Calculations on scandium indium telluride (ScInTe₃) (Cmc2₁) (-3% [100] uniaxial strain) with r2SCAN+D3(BJ) yield an energy difference ΔE with respect to the unstrained lattice of 5.445 meV per atom and a uniaxial stress (tension positive) of -1.770 GPa.
Calculations on AgCdHgBSe₄ (I4̄) (+1% [100] uniaxial strain) with r²SCAN yield an energy difference ΔE with respect to the unstrained lattice of 0.278 meV per atom and a uniaxial stress (tension positive) of 0.385 GPa.